Computed values

3C-BaCrO3, double counting: following, bands: r2scan, kelvin: 600; r2SCAN+DMFT at 600 K, paramagnetic; paramagnet's gap by DMFT: 0.0 eV; paramagnet's largest lasting local moment along one axis by DMFT: 1.78 μB; largest instantaneous local moment along one axis by DMFT: 2.32 μB
Na1 Ni1 O4 P1 (Fdd2); HSE; calculated least direct gap: 4.75 eV; density: 3.85 g/cm³; energy above competing phases: 62 meV/atom
ErRu3O9 (erbium ruthenium oxide) (P-3m1); r²SCAN; formation energy: -1.58 eV/atom
MnAl4O8 (P21/c); HSE; Young's modulus in HSE06: 404 GPa; shear modulus in HSE06: 164 GPa; bulk modulus: 254 GPa